Simulation summary

Calculations on a single substitutional Ni impurity in the surface plane of Mo(111) with rev-vdW-DF2 yield a Δz of Ni from the topmost clean-surface atoms (positive outward) of -0.14 Å, a shift of Ni from its lattice site of 0.14 Å, a shortest Ni–Mo distance of 2.33 Å, a Bader charge on Ni of -0.45 e and a maximum displacement of the host atoms of 0.05 Å.